First-principles data

DFT (r2SCAN) predicts that Nb4NiInC2 in P-6m2 has a volume per atom of 14.6 A^3/atom.
DFT (r2SCAN) gives CdIr2O6 in P-31m a volume per atom of 12.3 A^3/atom.
DFT (r2SCAN) gives TlAgHgF6 in P42nm a volume per atom of 16.6 A^3/atom.
r²SCAN+rVV10 predicts that monoclinic RbLiSiAs2 in #12 has a volume per atom of 24.0 A^3/atom.
DFT (r2SCAN) gives tetragonal LaNdCu2O2S2 in #99 a volume per atom of 16.6 A^3/atom.
DFT (r2SCAN) predicts that tetragonal La2Pd4CuZn3 in #115 has a volume per atom of 19.0 A^3/atom.
DFT (r2SCAN) gives cubic NiPtCuIn in #216 a volume per atom of 14.2 A^3/atom.
r²SCAN+rVV10 gives orthorhombic MnTa2NbS8 in #25 a volume per atom of 19.1 A^3/atom.